| formula | symmetry | case | functional | result |
|---|---|---|---|---|
| rhombohedral CdPbS<sub>2</sub> | R-3m | - | DFT (PBEsol) | unit-cell edge length a 3.999 angstrom; lattice constant c 19.53 angstrom; calculated density 7.067 g/cm3; average nearest-neighbour interatomic distance 2.779 angstrom; minimum atomic pair distance r<sub>min</sub> 2.729 angstrom |
| C15 Ir<sub>2</sub>Y | - | Zr at the Y position (Zr<sub>Y</sub>), 12.5% Zr | DFT (r2SCAN) | unit-cell edge length a 7.529 angstrom; average bond length at the dopant site (16 nearest neighbors) 3.125 angstrom; per-atom volume change ΔV/V<sub>0</sub> -0.762 % |
| rhombohedral Ti<sub>3</sub>Hf<sub>2</sub>CN<sub>4</sub> | R3m | - | DFT (PBEsol) | unit-cell edge length a 3.078 angstrom; lattice constant c 37.59 angstrom |
| tetragonal mercury selenide (HgSe) | I-4m2 | under -0.75% of biaxial strain in the (001) plane | DFT (PBEsol) | unit-cell edge length a 4.313 angstrom; lattice constant c 6.184 angstrom |